DFT results

amorphous SiO2 with 4.1 OH/nm², reaction O-H* + SiH3Cl → O-SiH3* + HCl, supercell area 1.45 nm², p_gas = 10 Pa by transition-state theory on HSE06-D3(BJ)//r²SCAN+rVV10 (remark: r2SCAN+rVV10 missed its lab check on sticking probabilities; one patch of a glass that a learned potential made; the adsorbed and transition states count from slightly different forms of the surface; the reference surface relaxed to a lower form; the slab has a lower form) → Arrhenius activation energy of the reaction from the adsorbed state at 250 °C 1.09 eV, log10 k_fwd (k_fwd in s⁻¹, adsorbed reactant) at 250 °C 0.8